HfZrCo2As2 [P-4m2, tetragonal] (on the lattice of HfZrIr2As2) was studied in revPBE0, where its calculated E_g^dir equals 2.119 eV.

Within SCAN0, GaAlN2 [P4/nmm, tetragonal] (at 2.5 GPa) is found to have a calculated E_g^dir of 4.863 eV.

β-tellurium trioxide (+3% uniaxial strain along [0001]) was studied in GGA-PBEsol, where its calculated E_g^dir equals 1.142 eV.

BaYCuSe3 [Cmcm, orthorhombic] (-1% biaxial strain in the (001) plane) was studied in DD-r2SCANH+SOC, where its calculated E_g^dir equals 2.300 eV.

Experimentally, unstrained ZnSe (zincblende, F-43m) has a band gap of 2.67 eV. Within r²SCAN, ZnSe (zinc(II) selenide) [P3m1, trigonal] (on the lattice of ZnS) is found to have a calculated E_g^dir of 2.577 eV.

Within DD-r2SCANH, Hf3SnO8 [P-43m, cubic] is found to have a calculated E_g^dir of 6.508 eV.

Within WC, AgCuCdSiSe4 [I-4, tetragonal] (+1.2% uniaxial strain along [110]) is found to have a calculated E_g^dir of 0.279 eV.

Within PBE0, Sn2Ge2STe3 [R3m, rhombohedral] (+3% biaxial strain in the (0001) plane) is found to have a calculated E_g^dir of 1.310 eV.